Calculated properties

We ran r²SCAN+rVV10 on CsNpTiTe₅ [Pmma] and found that its largest local spin moment inside an integration sphere is 3.68 Bohr magnetons.
When Mg₂Pd₂In [R-3m] is calculated with DFT (r2SCAN), the hyperbolic window width is 0.00 eV and the mean interband ε″ (800–2500 nm) is 13.
When C₆H₇Br₂N [P2₁/c] is calculated with r²SCAN+rVV10, the electron occupation of the 2p subshell per carbon atom is 2.8, the C 2p-band center vs. VBM (occupied states) is -5.37 eV, the electron occupation of the 1s subshell per hydrogen atom is 0.6, the H 1s-band center vs. VBM (occupied states) is -6.26 eV, the electron occupation of the 2p subshell per nitrogen atom is 3.2 and the N 2p-band center vs. VBM (occupied states) is -6.78 eV.
When NiCu5Zn2 [P4/mmm] is calculated with DFT (r2SCAN), the bulk resistivity times mean free path along the axis where the product is largest is 7.97 ×10⁻¹⁶ Ω m².